SiH3 adsorption complex on OH-covered amorphous Al2O3, with 7.2 OH groups/nm², associative (non-dissociative) adsorption at 0.90 nm⁻² by r2SCAN+rVV10 (remark: one small patch, and a learned potential made the glass; the surface is metastable, as it has a lower form) => deformation energy of the substrate 0.91 eV, adsorbate distortion energy 0.00 eV, interaction energy of the deformed adsorbate and surface -1.37 eV, dispersion component of the adsorption energy from the nonlocal correlation functional -0.21 eV, change in zero-point energy upon adsorption 0.15 eV, highest adsorbate harmonic frequency 2262 1/cm
indium monophosphide (F-43m), γ-line for a rigid shift of 1/6[11-2] on the (111) plane, glide set, 3% normal compression of the slip plane, enthalpy-type fault energy at the fixed normal stress this strain produces by PBEsol on r2SCAN geometries (remark: not checked against measurements) => unstable stacking-fault energy, relaxed only along the normal 1228 mJ/m², GSFE at full slip (normal relaxation only) 25.9 mJ/m²
the gas-phase reaction Hf(iPr)Cl3 → HfCl3 + iPr by r2SCAN-D4//PBE0-D3(BJ) (remark: not checked against measurements) => bond dissociation enthalpy (BDE) at 298 K 264.8 kJ/mol
reactant complex of the gas-phase reaction Ru(EtCp)2 + Si(OH)(NH2)3 → Ru(OSi(NH2)3)(EtCp) + EtCpH, singlet; second reactant: a molecular model of a silanol on nitride; surface modeled: silicon nitride; EtCpH: 1-ethylcyclopentadiene by ωB97X-D3(BJ) => Ru-C internuclear distance for the bond broken in going from reactants to products 2.16 Å, Ru-C MBO (bond broken on reaction) 2.44, H-O internuclear distance for the bond broken in going from reactants to products 0.97 Å, H-O MBO (bond broken on reaction) 0.88, Ru-O bond distance (bond that forms during the reaction) 3.67 Å, Mayer bond index of the Ru-O bond that the reaction creates 0.00
GaAs (F-43m), Te on As's site at the extrinsic stacking fault on (111), charge +1 by r2SCAN (VASP) (remark: not checked against measurements; uncertain by about 0.005 eV from the potential step across the fault) => dopant segregation energy at the site closest to the fault plane, taken from the side of the polar fault with the lower dopant energy, negative values meaning segregation is favored -0.015 eV, minimum segregation energy over sites near the planar fault, for the side of the polar fault on which the defect has the lower energy, negative if bound to the fault -0.035 eV
the gas-phase reaction LaH3 + NH3 → LaH2(NH2) + H2 by r2SCAN-D4//PBE0-D3(BJ) (remark: not checked against measurements; the reactants first form a complex; the barrier from the reactants' complex may be much higher) => one-step enthalpic barrier at 298 K, measured from the isolated reactants -76.8 kJ/mol
V2B3 (Cmcm), r2SCAN-relaxed structure, c < a < b by r²SCAN => (ρ₀λ)_a, constant mean free path 10.3 ×10⁻¹⁶ Ω m², ρλ along the b axis at constant λ 13.0 ×10⁻¹⁶ Ω m², (ρ₀λ)_c, constant mean free path 8.15 ×10⁻¹⁶ Ω m², ρ×λ figure of merit (constant mean free path, from the isotropic average of the conductivity tensor) 10.1 ×10⁻¹⁶ Ω m²
alpha-quartz silicon(IV) oxide (P3221), Re_Si, charge -1, spin 2, about C2 symmetry, nucleus: Re with 4 O at 1.95 to 1.98 Å, part of the defect and with the most spin by HSE (remark: transition-metal guests' couplings missed their lab check; the ground state is unsure; the orbital term is left out, and may be large) => smallest-magnitude principal value of the ¹⁸⁷Re hyperfine tensor 959 MHz, intermediate-magnitude principal value of the ¹⁸⁷Re hyperfine tensor 978 MHz, ¹⁸⁷Re HFC tensor eigenvalue with the largest absolute value 983 MHz, core-polarization part of the isotropic ¹⁸⁷Re hyperfine coupling -1182 MHz
amorphous In-Ga-Zn oxide (In:Ga:Zn = 3:1:2), In atom (with a share of the trapped electrons; neighbours O at 2.05, 2.10 and 2.23 Å; nearest metal In at 2.82 Å; 4.08 Å from the defect) at an O vacancy holding one H (charge -1; as H on metal; the missing O was bonded to 3 In and 1 Zn; nearest metals Zn at 1.7 Å, In at 2.1 Å, In at 2.4 Å, In at 2.5 Å and In at 3.5 Å) by r²SCAN (remark: such values missed their lab check, which had only other elements; a learned potential made the glass; it may ionize in a larger cell; metals trap two of the electrons, and in HSE06 such forms are almost never as stable as charge +1; the sign means little, as η is near 1) => ¹¹⁵In quadrupolar coupling constant C_Q -296 MHz, quadrupole asymmetry parameter η 0.91
adlayer of CoCp on Co/Si-terminated CoSi(100), 1.17 nm² of surface per periodic cell by RPBE//rev-vdW-DF2 (remark: not checked against measurements; may include the slab's own magnetism) => E_f per adsorbate at 3.4 nm⁻² (average, referenced to Co(s), CH4(g) and H2(g)) 6.32 eV
clean Mo(110), Cl atom (in Cl2Ti; bonded to Ti, and to Mo of the surface) of the adsorbed product of the step TiCl3* → TiCl2* + Cl* (earlier: TiCl4 dissociates at its bond to Cl), coverage = 0.89/nm2 by RPBE ΔSCF on r2SCAN+rVV10 geometries (remark: not checked against measurements; the product may have lower forms) => Cl 2p3/2 binding energy shift relative to Cl bonded to Ti in gas-phase TiCl4 (work function of the adsorbate-free surface added) -2.48 eV
copper (Fm-3m) by r²SCAN (remark: not checked against measurements) => bulk ballistic G/A along [111] (T = 300 K) 1.12 ×10¹⁵ S/m²
reactant complex of the gas-phase oxidative addition Ir(MeCp) + NH3 → IrH(MeCp)(NH2), spin triplet by PW6B95-D3(BJ)//ωB97X-D3(BJ) (remark: not checked against measurements; strong spin-orbit coupling is left out) => relative enthalpy ΔH at 298 K (isolated reactants taken as zero) -149.0 kJ/mol
the gas-phase dissociative ionization e⁻ + ZnEt(OSiH3) → ZnEt + SiH3O⁺ (rearranged) + 2 e⁻ by ωB97M-V//ωB97X-D3(BJ) (remark: not checked against measurements) => thermodynamic energy threshold E_thr at 0 K 10.74 eV
Al5W (P6322), 0.2 atomic percent excess tungsten by r2SCAN + dilute-defect thermodynamics (remark: this method missed its lab check on diffusion in compounds) => c-axis effective activation energy for diffusion mediated by Al vacancies at 300 °C, E_f + Em 2.03 eV, Q_eff ∥ c (300 °C, Al antisite-vacancy pair, formation + migration) 11.23 eV, c-axis effective activation energy for diffusion mediated by Al interstitials at 300 °C, E_f + Em 5.23 eV
hcp ruthenium(0001) / CsCl-structured RuAl(110), bottom → top, 15:8 surface cells, ε_max = 2%, close-packed rows ∥ by PBEsol + Landauer transport (remark: the same calculation in r2SCAN missed its lab check on sharp joins of pure metals; an idealized interface) => area-specific resistance 1.07 fΩ m², mean electron reflection probability for incidence from the lower Ru 65.4 %, mean backscattering probability for electrons from the upper RuAl 57.9 %, specific Landauer conductance (per unit area) 0.5733 ×10¹⁵ S/m²